Calculated properties

With DFT-LDA, we obtain for zinc silicon nitride (ZnSiN₂) (space group R3m) (remark: doubtful: it includes the strain energy of another functional's geometry) a formation energy of -1.0 eV per atom.

Calculations on Al₄InNPAs₃ (space group Cm) with PET-MAD-S 1.6 (machine-learned potential) yield a lowest zone-center optical phonon frequency (negative if imaginary) of 78.29 cm^-1.

Calculations on Al₃NPAs (space group Imm2) with r²SCAN-L (remark: doubtful) yield a direction-averaged hole mass mh (harmonic mean) of 0.383 m_0.

Calculations on Hf₃Zn₂In (space group P4/mmm) (uniaxially strained by -0.5% along [001]) with HSE yield a lowest zone-center optical phonon frequency (negative if imaginary) of 60.88 cm^-1.

Calculations on NbVCu₈ (space group Cmmm) with DFT-LDA yield a calculated electronic band gap of 0.0 eV.

Calculations on Zr6Ti4ZnAg (space group I4/mmm) with HISS yield an atomic volume of 20 Å³/atom.

With DFT-LDA, we obtain for InAlMo₂O₈ (space group P3̄m1) a mean high-frequency relative permittivity of 3.643, a long-wavelength refractive index n∞ averaged over polarisation directions of 1.909 and a refractive index difference ne − no of -0.088.

With SevenNet-l3i5+D3(BJ) (machine-learned potential), we obtain for InAlPSb (space group Pmm2) (-2% biaxial strain in the (001) plane) an atomic volume of 27 Å³/atom.

With GGA-PBEsol, we obtain for Na₂Ni₃Se₄ (space group Fmmm) a compression modulus of 31 GPa.

Calculations on SnGe3O4 (space group I4mm) with r²SCAN+rVV10 yield an atomic volume of 15 Å³/atom.

With HSE03, we obtain for TaMoB₂ (space group Amm2) a density of electronic states g(E) within roughly 0.2 eV on either side of the Fermi level of 0.326 states/eV per atom and a mean magnitude of the group velocity on the Fermi surface of 6.596 10⁵ m/s.

Calculations on lithium zinc iodide (Li₂ZnI₄) (space group Cmmm) with r²SCAN+D3(BJ) yield a CBM effective mass of 0.42 m_0.